First-principles data

At the r2SCAN level, Ag2InY2 in P4/mbm shows an E_form of -0.4 eV per atom.
According to r2SCAN, Au3O6TaZn2 in C2/m has an E_form of -1.4 eV per atom.
At the r2SCAN level, VMo7PdAu3 in C2/m shows an E_form of 0.0 eV per atom.
According to r2SCAN, AlBiO3 in Pmc21 has an E_form of -2.3 eV per atom.